tetragonal BaSrTi2O6(110) [perovskite (100)] with a rhombohedral La4Ti3O12(10-14) overlayer / r2SCAN+rVV10 with HSE06 band edges / valence band offset ΔE_v (positive if lower in BaSrTi2O6): -0.0844 eV / conduction band offset ΔE_c (positive if lower in BaSrTi2O6): 1.11 eV